First-principles data

HSE06 on r2SCAN geometries gives an In atom (bonded to 5 O; 3.58 Å from the defect) at interstitial H (charge +1; as a hydroxyl; nearest metals Zn at 2.4 Å, Zn at 2.5 Å, In at 2.7 Å, Ga at 3.5 Å and In at 3.6 Å) in amorphous InGaZnO4 of low density (5.24 g/cm³) (remark: such values missed their lab check, which had only other elements; a learned potential made the glass) a C_Q (e²qQ/h) of ¹¹⁵In of 342 MHz.